Simulation summary

magnesium oxide (MgO) (space group Fm-3m, cubic), palladium at the magnesium position (PdMg), defect charge +2, concentration 1e20 cm⁻³, carrier-phonon scattering not included / HSE06 (partly with r2SCAN force constants) + T-matrix and Boltzmann transport (remark: the same calculation in r2SCAN missed its lab check on dopants that give free carriers) / average inverse relaxation time for phonon-defect scattering at 2 THz (mass term only) 1.6 ns⁻¹ / average inverse relaxation time for phonon-defect scattering at 3 THz (mass term only) 18 ns⁻¹ / average inverse relaxation time for phonon-defect scattering at 4 THz (mass term only) 230 ns⁻¹ / average inverse relaxation time for phonon-defect scattering at 6 THz (mass term only) 81 ns⁻¹ / average inverse relaxation time for phonon-defect scattering at 8 THz (mass term only) 30 ns⁻¹ / average inverse relaxation time for phonon-defect scattering at 12 THz (mass term only) 21 ns⁻¹
baddeleyite (ZrO2), nitrogen-lanthanum pair (NO–LaZr), global-minimum configuration found for each charge state / DFT (r2SCAN) (remark: the supercell may bias an open shell's anisotropy; not checked against measurements) / dE_f/dε_∥ ((001) biaxial strain, tension positive, charge state +3, E_F = E_VBM) -233 meV/% / strain derivative of the defect formation energy under uniaxial tension along [100], charge state +3, Fermi level at the VBM -121 meV/%
argutite (GeO2), mercury at the germanium position (HgGe), charge +1, spin 1/2, about D2h symmetry, nucleus: Ge with 6 O at 1.83 to 1.91 Å, 3.5 Å from the atom with the most spin, mean of 4 alike / r2SCAN on HSE06 geometries (remark: the isotropic part lacks core polarization) / isotropic hyperfine coupling A_iso of the ⁷³Ge nucleus 2.86 MHz / b(⁷³Ge) (hyperfine tensor with A∥ = a + 2b) -0.33 MHz
diamond-cubic Ge (space group Fd-3m, cubic), aluminum–vacancy pair (VGe–AlGe), global-minimum configuration found for each charge state / hybrid DFT (HSE06) / (-2/-3) charge transition level above the VBM at -1.5% hydrostatic volume change 0.381 eV / (-2/-3) charge transition level above the VBM at +1.5% hydrostatic volume change 0.360 eV / charge transition level ε(-2/-3) relative to the VBM at -2% biaxial strain in the (001) plane, most favorable defect orientation 0.360 eV / charge transition level ε(-2/-3) relative to the VBM at +2% biaxial strain in the (001) plane, most favorable defect orientation 0.218 eV / thermodynamic transition level (-2/-3) relative to the valence band maximum, uniaxial stress along [110] giving -1% strain, energetically preferred orientation 0.303 eV / thermodynamic transition level (-2/-3) relative to the valence band maximum, uniaxial stress along [110] giving +1% strain, energetically preferred orientation 0.341 eV
niobium nitride (Nb4N3) (space group I4/mmm, tetragonal), indium diffusing by the vacancy mechanism, substitutional on the Nb site, paired with V_Nb / DFT (r2SCAN) / q_Bader(In) at the transition state 1.07 e / μ(In) at the transition state 0 Bohr magnetons / relaxation volume at the saddle point 1.4 Å³ / d_min(In-N) at the TS 2.27 Å / d_min(In-Nb) at the TS 2.85 Å
zb-GaN:Be,Hf with Be on 12.5% and Hf on 12.5% of cation sites, unstressed, disorder represented by a single Ga36Be6Hf6N48 quasirandom cell / DFT-PBEsol (remark: not checked against measurements) / total energy relative to the wurtzite structure 3.4 meV per formula unit
amorphous In-Zn-O with In:Zn = 2:1, O atom (bonded to 4 In; 2.56 Å from the defect) at an O vacancy holding two H (charge +2; as one H on metal and a hydroxyl; the missing O was bonded to 4 In; nearest metals In at 1.9 Å, In at 2.0 Å, In at 2.4 Å, In at 2.6 Å and In at 3.3 Å) / LAK on r2SCAN geometries (remark: such values missed their lab check; a learned potential made the glass; includes a lasting rearrangement of the glass) / ¹⁷O quadrupolar coupling constant C_Q 1.73 MHz
clean GaN(10-10) slab, band of the antisymmetric Ga-N stretch of N bonded to three Ga and Si (the higher in wavenumber of 2 such; one mode per cell) at the reacting site after the step SiMe3(NMe2) → SiMe3* + NMe2*, 1.0 nm² supercell / DFT-PBEsol (remark: not checked against measurements; the product may have lower forms) / IR intensity per cell with the field normal to the surface 0.0 km/mol
an N vacancy with added 2 F near the interface of Si3N4 on the polar faces of GaN, 1.2 Å into the amorphous Si3N4 from interface 1, the Ga face, (0001), of GaN against Si3N4 / hybrid DFT (HSE06) (remark: one site in one model; not checked against measurements) / binding energy (positive if bound) relative to 2 separate atoms of interstitial F 4.7 Å into the amorphous Si3N4 (Fermi level at the VBM of GaN) 6.17 eV / binding energy (positive if bound) relative to 2 separate atoms of interstitial F 4.7 Å into the amorphous Si3N4 (Fermi level at mid-gap of GaN) 4.68 eV / binding energy (positive if bound) relative to 2 separate atoms of interstitial F 4.7 Å into the amorphous Si3N4 (Fermi level at the CBM of GaN) 0.65 eV
rhodium silicide (RhSi) (space group Pnma, orthorhombic), palladium diffusing by the vacancy mechanism, substitutional on the Si site, paired with a Si vacancy, b < a < c setting, chemical potentials limited by the elemental phases or spontaneous vacancy formation, competing compounds neglected / DFT (r2SCAN) (remark: this method missed its lab check; diffusion in real samples may be far faster) / Rh-rich activation energy for diffusion via equilibrium vacancies 1.57 eV / Si-rich activation energy for diffusion via equilibrium vacancies 3.26 eV
third transition state in the aqueous cleavage of the Si-Si bond of Si(OH)3-SiF3 (a cluster model of silicon) by F⁻, 3 further explicit waters, etchant at 1 mol/L, associative path; at this point: Si-O forms and H transfer / ωB97M-V/SMD//B3LYP-D4 / IAO partial charge of the central Si 1.96 e / IAO-derived partial atomic charge on the Si being displaced 1.38 e
reaction Rh(acac)(cod)* + O* → Rh(CH3C(O)CHC(CH2)O)(cod)* + OH* on Rh(100), acac: acetylacetonate, cod: 1,5-cyclooctadiene / rev-vdW-DF2 / C-H separation at the saddle point for the dissociating bond 1.37 Å / forming H-O bond distance at the TS 1.35 Å / TS imaginary mode frequency with a frozen slab (absolute value) 1527 1/cm / net Bader charge of the adsorbate at the transition state -1.01 e / ZPE(TS) − ZPE(reactant state) -0.13 eV